First-principles data

Calculations on the band of the C-C stretch of CH3 bonded to C (mixed with the N-C stretch of CH3 bonded to N; N-C stretch of CH2 bonded to C and N; the 2nd highest in wavenumber of 3 such; one mode per cell) at the reacting site after the step Si-H* + Hf(NEtMe)4 → Si-Hf(NEtMe)3* + HNEtMe on Si(100)-(2×1), with one H on each dimer atom (1.2 nm² cell) with DFT (PBEsol) (remark: the product may have lower forms) yield a harmonic vibrational wavenumber ν̃ of 993 cm^-1.
Calculations on a gain peak (mostly the O-H stretch of OH bonded to Si) in the infrared difference spectrum (after less before, reacting groups only, field normal to the surface, 20 cm-1 line width) of the step O-HfI3* + NH3 → O-HfI2(NH2)* + HI (earlier: HfI4 binds at O-H and loses I as HI) on α-cristobalite SiO2(101) slab bearing 4.9 single silanols (≡Si-OH) per square nanometer of surface (in-plane cell area of 1.6 nm²) with r2SCAN+rVV10 (remark: such values missed their lab check in r2SCAN+rVV10; the product may have lower forms) yield a harmonic vibrational wavenumber ν̃ of 3826 cm^-1.
Calculations on the band of the antisymmetric deformation of CH3 bonded to Al (2 modes per cell) at the reacting site after the step O-H* + AlMe3 → O-AlMe2* + CH4 on hydroxylated monoclinic HfO2(-111) with terminal and bridging OH densities of 2.3 and 2.3 nm⁻² respectively (in-plane cell area of 1.3 nm²) with rev-vdW-DF2 (remark: such values missed their lab check in r2SCAN+rVV10; the product may have lower forms) yield an intensity-weighted band center in the harmonic approximation of 1402 cm^-1.
With rev-vdW-DF2, we obtain for the band of the Si-N stretch of NH2 bonded to Si (mixed with the wag of NH2 bonded to Si; the lower in wavenumber of 2 such; one mode per cell) at the reacting site before the step N-H* + SiMe3(NMe2) → N-SiMe3* + HNMe2 on NH2/NH-terminated amorphous Si3N4 (4.3 NH2/nm², 4.3 NH/nm²) (in-plane cell area of 1.2 nm²) (remark: such values missed their lab check in r2SCAN+rVV10; one small patch, and a learned potential made the glass) a harmonic vibrational wavenumber ν̃ of 748 cm^-1.